With BEEF-vdW, we obtain for a film with its surfaces parallel to the (101̄0) planes of ScZr₂N₃ (around 11 Å thick, {211} surface in the parent cubic setting, substitutional P on the outermost N sites) a theoretical Eg of 0.0 eV.